DFT results

The reaction SiCl2(g) + Cl* → SiCl3* (insertion in a surface bond) at a surface Si atom on Cl-terminated Si(110) (1.25 nm² slab cell) was studied in RPBE//r²SCAN+rVV10 (remark: not checked against measurements; includes the strain of a crowded layer), where its activation barrier relative to the adsorbed state equals 1.74 eV, its energy of the transition state above the separated reactants equals 1.91 eV, its energy barrier of the reverse step equals 1.71 eV and its max(Ej − Ei) over all states i and later states j of the reaction path equals 1.91 eV.
The reaction Ru(EtCp)2 → Ru(EtCp)* + EtCp* (Ru(EtCp)2 = bis(ethylcyclopentadienyl)ruthenium) on bare TiN(100) (1.16 nm² cell) was studied in optB88-vdW//r²SCAN+rVV10 (remark: not checked against measurements), where its ΔEr for forming the adsorbed products from the non-interacting reactants equals -1.95 eV.
Interstitial H next to interstitial N in monoclinic HfO2 (space group P21/c) (charge -1, spin 1/2, about C1 symmetry, nucleus: N with 1 H at 1.01 Å and 3 Hf at 2.21 to 2.32 Å, part of the defect and with the most spin) was studied in DD-PBE0 on HSE06 geometries (remark: this charge is never the stable one), where its isotropic part of the nitrogen-14 hyperfine tensor equals 26.0 MHz, its ¹⁴N anisotropic hyperfine constant b (A∥ = a + 2b) equals 30.1 MHz and its net spin within the atom's Voronoi cell equals 0.549 electrons.
An In dopant on a Si site in β-silicon nitride (q = -3, In relaxed into a vacancy–In_i-like complex, phonon–electron scattering omitted, n_def = 1 × 10^20 cm^-3) was studied in HSE06 (partly with r²SCAN force constants) + T-matrix and Boltzmann transport (remark: the same calculation in r2SCAN missed its lab check on dopants that give free carriers; the defect's scattering is probably a little low; this method makes the pure crystal's conductivity far too high), where its defect contribution to the mean phonon scattering rate at 2 THz equals 5.1 ns⁻¹, its defect contribution to the mean phonon scattering rate at 3 THz equals 230 ns⁻¹, its defect contribution to the mean phonon scattering rate at 4 THz equals 62 ns⁻¹, its defect contribution to the mean phonon scattering rate at 6 THz equals 150 ns⁻¹, its defect contribution to the mean phonon scattering rate at 8 THz equals 220 ns⁻¹ and its defect contribution to the mean phonon scattering rate at 12 THz equals 210 ns⁻¹.